Computed values

bare Ru(0001), surface Ru atom (bonded to H and 9 Ru, and to Si of the adsorbate; 0.1 Å above the adsorbate-free surface's top heavy atom; one of 6 alike) beside reacted trisilylamine (split into H6NSi3 (on Ru) and 3 × H (on Ru)), coverage 0.99 per nm²; r2SCAN ΔSCF on r2SCAN+rVV10 geometries (remark: its lab check passed, but had no case like this; other products may be lower); core-level Ru 3d5/2 binding energy (from the Fermi level, calibrated to one measured line): 279.65 eV; core-level Ru 3d5/2 binding-energy shift (relative to the substrate's own line): -0.35 eV; initial-state part of the Ru 3d5/2 shift (relative to the substrate's own line): -0.37 eV; final-state (screening) part of the Ru 3d5/2 shift (relative to the substrate's own line): 0.02 eV